Calculated properties

When neutral antisite Si on the Al sublattice in LiAlSi [F-43m] (48-atom cell, μi = μi(pure element)) is calculated with SCAN+rVV10 (remark: doubtful: the cell isn't fully relaxed), the formation energy is 1.37 eV.
When Ba2CaAl2P4 [C2/m] is calculated with hybrid DFT (HSE06), the average distance between Al and its 4 nearest neighbours is 2.423 Å.
We ran PBEsol+D3(BJ) on CsK3Na4Se2Te2 [I4mm] (remark: doubtful) and found that its harmonic mean of the directional hole effective masses is 1.047 m₀.
We ran MACE-MPA-0 (machine-learned potential) on K incorporated on the La sublattice in double perovskite MgLa2GeO6 (site fraction 1/6) and found that its energy of substitution is 6.95 eV.
When the (010) surface of VO2 [P-1] (film thickness 5.0 Å) is calculated with hybrid DFT (HSE06), the E_vac − E_VBM is 6.43 eV.
When Mn incorporated on the Ni sublattice (4-fold site) in CuCo3Ni2S8 [R3m] (site fraction 1/4) is calculated with DFT (r2SCAN) (remark: doubtful), the energy of substitution is -0.89 eV.
We ran hybrid DFT (HSE06) on In4S3Se3 [C2] and found that its calculated VBM–CBM gap is 0.65 eV.
When Eu2IrPt3 [R-3m] is calculated with DFT-PBEsol, the V/N is 18.5 Å³/atom.
We ran DFT-PBEsol on Tl2SeCl2Br4 [I4/m] (remark: doubtful) and found that its harmonic mean of the directional hole effective masses is 0.960 m₀.
We ran DFT-PBEsol on neutral interstitial Al in In3AlPAs3 [Pm] (32-atom supercell) and found that its calculated largest energy gap near the Fermi level is 0.257 eV and its calculated energy gap between occupied and unoccupied states is 0.000 eV.
We ran HSEsol on Pd incorporated on the Ru sublattice in Ru3Pt [P63/mmc] (site fraction 1/18) and found that its density of states within about 0.4 eV of the Fermi energy is 0.794 states/eV per atom.
We ran DFT-PBEsol on SrCa3Au8Al4 [Imm2] and found that its density of states within about 0.4 eV of the Fermi energy is 0.402 states/eV per atom and its alloy formation enthalpy from the P63/mmc parent compounds CaAu2Al and SrAu2Al is 10.71 meV per atom.
When Mg3RuPd2In3 [P-62m] is calculated with HISS, the calculated VBM–CBM gap is 0.00 eV.
We ran DFT (r2SCAN) on the (111) surface of IrRh3 [Pm-3m] (film thickness 10.9 Å) and found that its surface energy σ is 2.34 J/m².
When an isolated sheet of FeMoO4Cl [P4/nmm] (thickness of 2 layers) is calculated with hybrid DFT (HSE06) (remark: not the ground state), the highest spin magnetic moment among all atomic sites is 4.163 μB.
We ran HISS on a neutral Y vacancy in YAuSi [P63/mmc] (24-atom supercell) and found that its density of states within about 0.4 eV of the Fermi energy is 0.348 states/eV per atom.
When Sr2Zn2In3Ga3 [C2] is calculated with DFT-PBEsol, the bulk modulus B is 50 GPa.
We ran DFT-PBEsol on the (010) surface of Li5NBr2 [Immm] (film thickness 14.9 Å) and found that its average nearest-neighbor distance ⟨dNN⟩ is 2.065 Å, its height difference between the highest and lowest nuclei in the film is 13.88 Å and its closest atom–atom distance is 1.856 Å.
When Hf2Ti2BiSb [I4mm] is calculated with vdW-DF3-opt1, the density of states within about 0.2 eV of the Fermi energy is 0.638 states/eV per atom.
When As incorporated on the Sb sublattice in Ti2FePtSb2 [Fdd2] (site fraction 1/8) is calculated with DFT (r2SCAN), the unit-cell parameter a is 8.523 Å, the b lattice parameter is 8.528 Å, the length of lattice vector c is 11.90 Å, the ⟨dNN⟩ (dopant site, 10-fold coordination) is 2.785 Å and the relative change in mean atomic volume is -1.479 %.
When a neutral Ti vacancy (site 2 of 3) in Ti5C3P2 [R-3m] (40-atom cell, from the pure elements) is calculated with DFT (r2SCAN), the formation energy is 5.70 eV.
When the (10-10) surface of MgZr6Bi2 [P-62m] (film thickness 6.7 Å) is calculated with r2SCAN+SOC, the workfunction is 3.46 eV.
We ran SG4 on a neutral Si vacancy (site 1 of 8) in Sn3Ge3Si8 [P1] (42-atom supercell) and found that its density of states within about 0.4 eV of the Fermi energy is 0.163 states/eV per atom.
We ran HSEsol on the (110) surface of WFePt2 [P4/mmm] (film thickness 5.8 Å) and found that its density of states within about 0.2 eV of the Fermi energy is 0.452 states/eV per atom, its spin polarization P close to the Fermi level is -23.27 % and its highest spin magnetic moment among all atomic sites is 3.583 μB.